| Crystal | Symmetry | Method | Result |
|---|---|---|---|
| Au₃IrBa₈ | No. 21 | r2SCAN | average volume of barium atoms by Bader partitioning 47.8 Å^3; average volume of iridium atoms by Bader partitioning 44.1 Å^3; average volume of gold atoms by Bader partitioning 51.1 Å^3 |
| Ag2MnSnTe4 | Pmn21 | r2SCAN+rVV10 | average volume of silver atoms by Bader partitioning 25.2 Å^3; average volume of manganese atoms by Bader partitioning 17.5 Å^3; average volume of tin atoms by Bader partitioning 26.0 Å^3; average volume of tellurium atoms by Bader partitioning 41.2 Å^3 |
| SnCu₄Ca₂As₃ | No. 115 | r2SCAN | average volume of calcium atoms by Bader partitioning 14.0 Å^3; average volume of copper atoms by Bader partitioning 15.2 Å^3; average volume of tin atoms by Bader partitioning 23.1 Å^3; average volume of arsenic atoms by Bader partitioning 23.9 Å^3 |
| Ca₅O₁₄P₃ | No. 176 | r2SCAN | average volume of calcium atoms by Bader partitioning 11.7 Å^3; average volume of phosphorus atoms by Bader partitioning 2.8 Å^3; average volume of oxygen atoms by Bader partitioning 14.1 Å^3 |
| ytterbium dititanate (Yb₂Ti₂O₇) | No. 227 | r2SCAN | average volume of ytterbium atoms by Bader partitioning 12.1 Å^3; average volume of titanium atoms by Bader partitioning 6.7 Å^3; average volume of oxygen atoms by Bader partitioning 12.6 Å^3 |
| Co₂MgSrGe₂ | No. 164 | r2SCAN | average volume of strontium atoms by Bader partitioning 19.9 Å^3; average volume of magnesium atoms by Bader partitioning 5.2 Å^3; average volume of cobalt atoms by Bader partitioning 17.4 Å^3; average volume of germanium atoms by Bader partitioning 25.2 Å^3 |
| TlY(AsO4)2 | I-4m2 | r2SCAN | average volume of thallium atoms by Bader partitioning 14.3 Å^3; average volume of yttrium atoms by Bader partitioning 11.8 Å^3; average volume of arsenic atoms by Bader partitioning 7.8 Å^3; average volume of oxygen atoms by Bader partitioning 14.5 Å^3 |
| Co₅CuO₈ | No. 166 | r2SCAN+U | average volume of copper atoms by Bader partitioning 7.5 Å^3; average volume of cobalt atoms by Bader partitioning 8.6 Å^3; average volume of oxygen atoms by Bader partitioning 10.4 Å^3 |
| Co₂ZnS₄ | No. 227 | r2SCAN | average volume of zinc atoms by Bader partitioning 13.3 Å^3; average volume of cobalt atoms by Bader partitioning 9.2 Å^3; average volume of sulfur atoms by Bader partitioning 19.6 Å^3 |
| calcium carbodiimide (CaCN₂) | No. 62 | r2SCAN | average volume of calcium atoms by Bader partitioning 12.4 Å^3; average volume of carbon atoms by Bader partitioning 6.9 Å^3; average volume of nitrogen atoms by Bader partitioning 18.4 Å^3 |
| CoFe | No. 11 | r2SCAN | average volume of iron atoms by Bader partitioning 11.0 Å^3; average volume of cobalt atoms by Bader partitioning 11.7 Å^3 |
| MnMg₃₀CaO₃₂ | No. 123 | r2SCAN+U | average volume of calcium atoms by Bader partitioning 9.8 Å^3; average volume of magnesium atoms by Bader partitioning 4.5 Å^3; average volume of manganese atoms by Bader partitioning 9.0 Å^3; average volume of oxygen atoms by Bader partitioning 14.2 Å^3 |
| NaAlCr2O8 | C2/m | r2SCAN | average volume of sodium atoms by Bader partitioning 8.7 Å^3; average volume of aluminum atoms by Bader partitioning 3.2 Å^3; average volume of chromium atoms by Bader partitioning 7.2 Å^3; average volume of oxygen atoms by Bader partitioning 15.8 Å^3 |
| In₂TiHf₃C₂ | No. 156 | r2SCAN | average volume of hafnium atoms by Bader partitioning 14.1 Å^3; average volume of titanium atoms by Bader partitioning 10.6 Å^3; average volume of indium atoms by Bader partitioning 27.3 Å^3; average volume of carbon atoms by Bader partitioning 14.1 Å^3 |
| ReAcRb₂N₄ | No. 31 | r2SCAN | average volume of rubidium atoms by Bader partitioning 26.8 Å^3; average volume of actinium atoms by Bader partitioning 26.6 Å^3; average volume of rhenium atoms by Bader partitioning 13.7 Å^3; average volume of nitrogen atoms by Bader partitioning 20.0 Å^3 |
| Pd₂Sc₂Si₃ | No. 63 | r2SCAN | average volume of scandium atoms by Bader partitioning 11.3 Å^3; average volume of palladium atoms by Bader partitioning 18.9 Å^3; average volume of silicon atoms by Bader partitioning 18.1 Å^3 |
| Al₂CuBa | No. 166 | r2SCAN | average volume of barium atoms by Bader partitioning 31.7 Å^3; average volume of copper atoms by Bader partitioning 27.9 Å^3; average volume of aluminum atoms by Bader partitioning 19.8 Å^3 |
| SnGe₂Si | No. 122 | r2SCAN | average volume of tin atoms by Bader partitioning 27.9 Å^3; average volume of germanium atoms by Bader partitioning 25.4 Å^3; average volume of silicon atoms by Bader partitioning 19.8 Å^3 |
| RaTe₂O₆ | No. 63 | r2SCAN | average volume of radium atoms by Bader partitioning 28.4 Å^3; average volume of tellurium atoms by Bader partitioning 12.2 Å^3; average volume of oxygen atoms by Bader partitioning 14.0 Å^3 |
| Mn₂CuTlCl₆ | No. 15 | r2SCAN+U+rVV10 | average volume of thallium atoms by Bader partitioning 29.7 Å^3; average volume of copper atoms by Bader partitioning 14.3 Å^3; average volume of manganese atoms by Bader partitioning 14.3 Å^3; average volume of chlorine atoms by Bader partitioning 31.8 Å^3 |
| chromium heminitride (Cr₂N) | No. 162 | r2SCAN | average volume of chromium atoms by Bader partitioning 10.8 Å^3; average volume of nitrogen atoms by Bader partitioning 9.3 Å^3 |
| C9H14BrN | P21 | r2SCAN+rVV10 | average volume of carbon atoms by Bader partitioning 10.2 Å^3; average volume of hydrogen atoms by Bader partitioning 6.1 Å^3; average volume of nitrogen atoms by Bader partitioning 13.0 Å^3; average volume of bromine atoms by Bader partitioning 45.0 Å^3 |
| TiCrAgS₄ | No. 1 | r2SCAN | average volume of silver atoms by Bader partitioning 21.3 Å^3; average volume of chromium atoms by Bader partitioning 9.5 Å^3; average volume of titanium atoms by Bader partitioning 8.8 Å^3; average volume of sulfur atoms by Bader partitioning 24.4 Å^3 |
| IrEu₂CaO₆ | No. 14 | r2SCAN | average volume of calcium atoms by Bader partitioning 10.8 Å^3; average volume of europium atoms by Bader partitioning 16.0 Å^3; average volume of iridium atoms by Bader partitioning 11.4 Å^3; average volume of oxygen atoms by Bader partitioning 13.0 Å^3 |